Simulation summary

| formula | space group | system | functional | remark | result | measured |
|---|---|---|---|---|---|---|
| ordered Ta₀.₂₅Nb₀.₇₅ | Fm3̄m | zirconium substitutional on tantalum (Zr_Ta), 1/8 substitution | SCAN | - | D(E) averaged from about 0.4 eV below to about 0.4 eV above EF 1.355 states/eV per atom | - |
| Co₂PtNi | Pmmm | zinc substitutional on platinum (Zn_Pt), with 25% zinc | rev-vdW-DF2 | - | D(E) averaged from about 0.4 eV below to about 0.4 eV above EF 1.224 states/eV per atom; spin polarisation in the vicinity of the Fermi level -66.31 %; net spin magnetisation per cell 16.84 μ_B; largest on-site spin moment 1.677 μ_B | - |
| Fe₂CuPdN | P4/mmm | - | GGA-PBEsol | - | D(E) averaged from about 0.4 eV below to about 0.4 eV above EF 0.754 states/eV per atom; spin polarisation in the vicinity of the Fermi level -69.75 %; largest on-site spin moment 2.410 μ_B | - |
| Ru₃Ga₄ | C2/m | silver substitutional on ruthenium (Ag_Ru) (8-fold site), doped with 6.67% silver and biaxially strained by -0.5% in the (100) plane | GGA-PBE | - | D(E) averaged from about 0.4 eV below to about 0.4 eV above EF 0.684 states/eV per atom | - |
| Na₃TlTe₃ | Pm3̄m | - | DFT-LDA | doubtful | D(E) averaged from about 0.4 eV below to about 0.4 eV above EF 0.512 states/eV per atom | - |
| rock salt titanium(III) nitride | - | sulfur substitutional on nitrogen (S_N), 1/16 substitution | GGA-PBE | - | D(E) averaged from about 0.4 eV below to about 0.4 eV above EF 0.410 states/eV per atom | - |
| CeNiAs | P63/mmc | neutral Ni vacancy, 24-atom cell | GGA-PBEsol | doubtful | D(E) averaged from about 0.4 eV below to about 0.4 eV above EF 1.775 states/eV per atom; spin polarisation in the vicinity of the Fermi level 57.02 % | - |
| TiTaSi₂ | Immm | neutral tantalum-on-titanium antisite defect (Ta_Ti), (010) biaxial strain ε = +1% (indexed on the ordered crystal's axes), 32 atoms per cell | GGA-PBEsol | - | D(E) averaged from about 0.4 eV below to about 0.4 eV above EF 0.511 states/eV per atom | - |
| TaWS₂Se₂ | P3m1 | arsenic substitutional on sulfur (As_S) (next to 3 W), 1/8 substitution | PBE+D3(BJ) | - | D(E) averaged from about 0.4 eV below to about 0.4 eV above EF 0.463 states/eV per atom | - |
| ordered Zr₀.₅Ti₀.₅Si₂ | Amm2 | antimony substitutional on silicon (Sb_Si) (site 4 of 4), 1/20 substitution | DFT-LDA | - | D(E) averaged from about 0.4 eV below to about 0.4 eV above EF 0.323 states/eV per atom | - |
| ordered Sn₀.₂₅Si₀.₇₅ | Pmma | gallium substitutional on tin (Ga_Sn), with 25% gallium | r²SCAN | - | D(E) averaged from about 0.4 eV below to about 0.4 eV above EF 0.061 states/eV per atom | - |
| Pb₂CGe | R3m | nitrogen substitutional on carbon (N_C), with 25% nitrogen | GGA-PBEsol | - | D(E) averaged from about 0.4 eV below to about 0.4 eV above EF 0.324 states/eV per atom | - |
| bcc columbium | - | neutral interstitial boron atom (Bᵢ), 32-atom supercell | rev-vdW-DF2 | - | D(E) averaged from about 0.4 eV below to about 0.4 eV above EF 1.191 states/eV per atom | - |
| Ni₃RuGeSi | Pmn2₁ | - | GGA-PBE | doubtful | D(E) averaged from about 0.4 eV below to about 0.4 eV above EF 0.586 states/eV per atom | - |
| CaHfNi10 | P6/mmm | Cd substituting for Ni (site 1 of 3), 10% Cd | GGA-PBE | - | D(E) averaged from about 0.4 eV below to about 0.4 eV above EF 0.986 states/eV per atom; spin polarisation in the vicinity of the Fermi level -20.40 %; largest on-site spin moment 0.253 μ_B | - |
| WMo₂C₃ | P6̄m2 | - | GGA-PBE | - | D(E) averaged from about 0.4 eV below to about 0.4 eV above EF 0.201 states/eV per atom | - |
| Si₄C₃Ge | Amm2 | tin substitutional on germanium (Sn_Ge), 1/4 substitution | rev-vdW-DF2 | - | D(E) averaged from about 0.4 eV below to about 0.4 eV above EF 0.106 states/eV per atom | - |
| Zr₂CN | R3̄m | neutral nitrogen vacancy (V_N), 28-atom supercell | GGA-PBEsol | - | D(E) averaged from about 0.4 eV below to about 0.4 eV above EF 0.238 states/eV per atom | - |
| Cs₂Rb | Fmmm | neutral cesium vacancy (V_Cs), 27-atom supercell | GGA-PBEsol | - | D(E) averaged from about 0.4 eV below to about 0.4 eV above EF 1.079 states/eV per atom | - |
| Ge₃Si₂C | Cm | neutral silicon vacancy (V_Si) (next to 2 C), 36-atom supercell | MS2 | - | D(E) averaged from about 0.4 eV below to about 0.4 eV above EF 0.188 states/eV per atom | - |
| zirconium(III) bromide (ZrBr₃) | P6₃/mcm | iodine substitutional on bromine (I_Br), with 16.7% iodine | PBE+D3(BJ) | doubtful | D(E) averaged from about 0.4 eV below to about 0.4 eV above EF 0.329 states/eV per atom | - |
| ThRh3 | Pm-3m | neutral Th-on-Rh antisite, 32-atom cell | GGA-PBEsol | - | D(E) averaged from about 0.4 eV below to about 0.4 eV above EF 0.814 states/eV per atom | - |
| TaSiC2 | P3m1 | P substituting for C (next to 3 Si and 1 Ta), 25% P | GGA-PBE | doubtful: the average over energy may be far from the value at the Fermi level itself, and can even change the other way | D(E) averaged from about 0.4 eV below to about 0.4 eV above EF 0.311 states/eV per atom | - |
| ordered Nb₃Al₀.₅In₀.₅ | Pm3̄ | - | rSCAN | - | D(E) averaged from about 0.4 eV below to about 0.4 eV above EF 1.174 states/eV per atom | - |
| elemental iron (Fe) | Fm3̄m | - | r²SCAN | doubtful | D(E) averaged from about 0.4 eV below to about 0.4 eV above EF 1.618 states/eV per atom | - |
| Co₃Cu | P6̄m2 | - | WC | - | D(E) averaged from about 0.4 eV below to about 0.4 eV above EF 0.978 states/eV per atom; spin polarisation in the vicinity of the Fermi level -59.16 %; largest on-site spin moment 1.648 μ_B | - |
| Nb₅MoN₆ | P6̄m2 | - | DFT-LDA | - | D(E) averaged from about 0.4 eV below to about 0.4 eV above EF 0.287 states/eV per atom | - |
| Co₃Ni₂Si₁₀ | C2/m | neutral silicon vacancy (V_Si) (site 3 of 5), 45-atom supercell | DFT-LDA | - | D(E) averaged from about 0.4 eV below to about 0.4 eV above EF 0.299 states/eV per atom | - |
| molybdenum mononitride (MoN) | P6₃/mmc | titanium substitutional on molybdenum (Ti_Mo) (site 1 of 2), biaxial ε∥ = -0.8% on (0001), doping level 1/16 | DFT-LDA | - | D(E) averaged from about 0.4 eV below to about 0.4 eV above EF 0.357 states/eV per atom | - |
| Ge₅C | P3m1 | neutral carbon vacancy (V_C), 24-atom supercell | DFT-LDA | - | D(E) averaged from about 0.4 eV below to about 0.4 eV above EF 0.195 states/eV per atom | - |
| Ni3Fe | I4/mmm | - | LAK | - | D(E) averaged from about 0.4 eV below to about 0.4 eV above EF 0.669 states/eV per atom; spin polarisation in the vicinity of the Fermi level -66.77 %; largest on-site spin moment 3.187 μ_B | Ni3Fe (Cu3Au type, Pm-3m): ordered moment 2.99 μB (for Fe, ordered state) |
| HfWN₂ | P6̄m2 | neutral hafnium vacancy (V_Hf), 36-atom supercell | GGA-PBE | - | D(E) averaged from about 0.4 eV below to about 0.4 eV above EF 0.341 states/eV per atom | - |